DFT results

r²SCAN+rVV10//rev-vdW-DF2 gives the reaction Sc(CH3NCH2)(N(CH3)2)2* → Sc(N(CH3)2)2* + CH3NCH2* on Sc/Si-terminated ScSi(010) (axes c < a < b) (remark: this method puts whole depositions too far uphill) a reaction energy relative to isolated adsorbed species, without coadsorbate interactions of 1.68 eV. optB88-vdW//rev-vdW-DF2 predicts that the Langmuir–Hinshelwood reaction between SiH4* and I* giving SiH3* and HI* on Si-terminated HfSi(210) (axis convention b < c < a) (remark: not checked against measurements) has a reaction energy relative to isolated adsorbed species, without coadsorbate interactions of 1.38 eV. r²SCAN+rVV10 gives the etch step (*Si)2(*SiF)SiF + F2(g) → (*Si)(*SiF)SiF2 + *SiF (F2 breaking the Si-Si back bond; biaxially strained by -2%) on F-Si(100) surface (2×1, 1 F on each dimer atom) (1.14 nm² cell) (remark: not checked against measurements) an E(product) − E(separated reactants) of -7.09 eV. rev-vdW-DF2 gives the reaction AlH(EtCp)* → Al(EtCp)* + H* on Al/Ru-terminated RuAl(110) (remark: this method puts whole depositions too far uphill; an adsorbate's ring lies on the surface, and has nearly left its metal) a reaction energy relative to isolated adsorbed species, without coadsorbate interactions of -0.02 eV. r²SCAN on r²SCAN+rVV10 geometries predicts that the reaction Zn-O + HF → Zn-F + H-O of one molecule with one Zn-O bond in Zn2SiO4 in the amorphous state (at one 2.09 Å bond picked as typical, with the attacked Zn bonded to 4 O, and the leaving O to 1 Si and 3 Zn at angles of 89°, 104° and 121° to the bond) (remark: the same calculation in r2SCAN+rVV10 missed its lab check on reaction energies; a learned potential made the glass; other bonds change too; the search is unsure in glasses with a metal; the molecule falls apart with no barrier) has an energy of the product minus that of the free molecule plus the empty glass of 0.51 eV. RPBE//rev-vdW-DF2 predicts that the reaction cyclo[C(CHC)CCHCHCH]* → cyclo[CCCHCHCH]* + CHC* on Al-terminated Ni2Al3(10-11) (remark: not checked against measurements) has a reaction energy relative to isolated adsorbed species, without coadsorbate interactions of 0.16 eV. RPBE//rev-vdW-DF2 gives the surface reaction Ni(CO)4(a) → Ni(CO)3(a) + CO(a) over Ni-terminated Ni2Si(100) (δ phase, axes b < a < c) (remark: this method puts whole depositions too far uphill) a reaction energy relative to isolated adsorbed species, without coadsorbate interactions of -1.65 eV. RPBE//rev-vdW-DF2 gives the dissociation SiH3Cl* → SiH2Cl* + H* on the mixed Ru/Si-terminated RuSi(110) surface (CsCl structure) precovered with 3.1 PF3 per nm² (0.97 nm² cell) (remark: not checked against measurements; it may split as it lands) a reaction energy relative to isolated adsorbed species, without coadsorbate interactions of -0.12 eV. r²SCAN+rVV10 gives the reaction Si-O + HBr → Si-Br + H-O of one molecule with one Si-O bond in HfSiO4 in the amorphous state (lowest found in a search over such bonds) (remark: this method missed its lab check on reaction energies; a learned potential made the glass; the search is unsure in glasses with a metal; the attacked bond doesn't fully break) an energy of the product minus that of the free molecule plus the empty glass of -0.48 eV. PBE0-D3(BJ) on r²SCAN+rVV10 geometries gives the reaction Si-C + CH3OH → Si-OCH3 + H-C of one molecule with one Si-C bond in amorphous SiBCN with 8 at.% H (Si28B24N54C8H10 model) (at one 1.9 Å bond picked as typical, with the attacked Si bonded to 3 N and 1 C, and the leaving C to 2 B and 2 Si at angles of 99°, 107° and 119° to the bond) (remark: the same calculation in r2SCAN+rVV10 missed its lab check on reaction energies; the glass is a bond-switching model; this glass's gap and easiest reactions may be those of defects) an energy of the product minus that of the free molecule plus the empty glass of 4.02 eV. r²SCAN+rVV10//rev-vdW-DF2 predicts that the reaction Ni(CH2CHCH2)(Cp)* + O* → Ni(Cp)* + CH2CHCH2O* on Ni(111) (remark: this method puts whole depositions too far uphill) has a reaction energy relative to isolated adsorbed species, without coadsorbate interactions of -1.12 eV. rev-vdW-DF2//r²SCAN+rVV10 predicts that the reaction C (second layer) + Si (top layer) → C (top layer) + Si (second layer) (direct exchange between the top two layers; the two bonded atoms swap places directly, with no adatom or vacancy to help) on clean Si(001)-(2×1) surface, εxx = εyy = +1.5% (2.44 nm² cell) (remark: not checked against measurements; the reference surface relaxed to a lower form) has a reaction energy (negative = exothermic) of -0.44 eV. r²SCAN+rVV10//rev-vdW-DF2 gives the reaction Al(CH3CH(CH2)CH3)2(Me-amd)* → Al(CH3CH(CH2)CH3)(Me-amd)* + CH3CH(CH2)CH3* on Al/Cu-terminated η2-CuAl(001) (axes b < c < a) (Me-amd: N,N'-dimethylacetamidinate) (remark: this method puts whole depositions too far uphill) a reaction energy relative to isolated adsorbed species, without coadsorbate interactions of -1.02 eV. r²SCAN+rVV10//rev-vdW-DF2 predicts that SiHCl3* dissociation into SiHCl2* and Cl* on the Si-terminated (112) surface of tetragonal MoSi2 with 19.4 preadsorbed Mo atoms per nm² (1.24 nm² cell) (remark: not checked against measurements; an adsorbed state may be short-lived; it may split as it lands; the surface itself rearranges; the layer rearranges into a lower form than its reference; a pose with a barely broken bond is lower) has a reaction energy relative to isolated adsorbed species, without coadsorbate interactions of -3.68 eV. ωB97M-V//r²SCAN+rVV10 predicts that the reaction SiH3* + H* → SiH4(g) (recombinative desorption) at an adatom and the nearest rest atom (N-SiH3 and Al-H) on AlN(0001)-2x2 (N adatoms, otherwise H-covered) (1.00 nm² cell) (remark: not checked against measurements) has a reaction energy ΔEr to the isolated products of 3.57 eV, an E_rxn, adsorbed final state, no desorption of 2.92 eV and a product desorption energy of 0.64 eV. RPBE//rev-vdW-DF2 gives the surface reaction Si2H6(a) → 2 SiH3(a) on Si-terminated Mo3Si (110) precovered with 8.9 Cl per square nanometre (1.35 nm² cell) (remark: not checked against measurements; an adsorbed state may be short-lived; the layer rearranges into a higher form than its reference, and a lower one may exist) a reaction energy relative to isolated adsorbed species, without coadsorbate interactions of 2.92 eV. r²SCAN+rVV10 gives the reaction O-Al(NMe2)2* + H2O → O-Al(NMe2)(OH)* + HNMe2 (co-reactant's ligand exchange; following O-H* + Al(NMe2)3 → O-Al(NMe2)2* + HNMe2; the grafted Al is bonded to one O and one OH of the surface) on OH-terminated α-cristobalite SiO2(101) with 4.9 OH nm⁻² as single silanols (1.63 nm² cell) (remark: not checked against measurements; other bonds change too) an E(separated products) − E(separated reactants) of -2.27 eV. r²SCAN+rVV10//rev-vdW-DF2 predicts that the step in which adsorbed NH3 and adsorbed O react to give adsorbed NH2 and adsorbed OH on Rh(100) (remark: not checked against measurements) has a reaction energy relative to isolated adsorbed species, without coadsorbate interactions of -0.25 eV. rev-vdW-DF2//r²SCAN+rVV10 predicts that the etch step (*Ge)2(*GeF)SiF → the surface without it + SiF2(g) (SiF2 leaving, with its neighbour's F) on Si0.5Ge0.5(100)-(2×1), with one F on each dimer atom (at a site where one Si atom starts bonded to F at 1.59, Ge at 2.38, Ge at 2.39, Ge at 2.46 Å, 1.22 nm² cell) (remark: r2SCAN+rVV10 missed its lab check on desorption; for the first to leave a perfect terrace; one random arrangement of the alloy) has an overall reaction energy to the desorbed products of 2.05 eV. optB88-vdW//rev-vdW-DF2 predicts that the dissociation of adsorbed CH3CH2CH3 into adsorbed CH3CH2CH2 and H on Ir(100) (remark: not checked against measurements) has a reaction energy relative to isolated adsorbed species, without coadsorbate interactions of -0.27 eV. optB88-vdW//rev-vdW-DF2 predicts that dmap(ads) + H2O2(ads) → Hdmap(ads) + OOH(ads) on Cu(111) (Hdmap: 1-dimethylamino-2-propanol, dmap: 1-dimethylamino-2-propoxide) (remark: not checked against measurements) has a reaction energy relative to isolated adsorbed species, without coadsorbate interactions of 0.17 eV. rev-vdW-DF2//r²SCAN+rVV10 predicts that the reaction SiH3* → SiH2* + H* (decomposition of an adsorbed fragment; the group's H moves to a surface As atom that is three or more bonds from its site, and its Si atom bonds to a surface Ga atom that is two bonds from its site) at a threefold atom at the trench's edge and the dimer atom that it bears (Ga-SiH3 and As-H) on otherwise pristine GaAs(001)-(2×4)β2 (2.55 nm² cell) (remark: not checked against measurements) has a reaction energy (negative = exothermic) of 0.95 eV. RPBE//rev-vdW-DF2 gives the reaction ZrI4* + SiI3* → ZrI3* + SiI4* on Si-terminated ZrSi2(021) (axes c < a < b) (remark: this method puts whole depositions too far uphill) a reaction energy relative to isolated adsorbed species, without coadsorbate interactions of 0.51 eV. optB88-vdW//rev-vdW-DF2 gives the reaction AlH2(Cp)* → AlH(Cp)* + H* on Al-terminated NiAl(100) (remark: this method puts whole depositions too far uphill; an adsorbate's ring lies on the surface, and has nearly left its metal) a reaction energy relative to isolated adsorbed species, without coadsorbate interactions of -0.10 eV.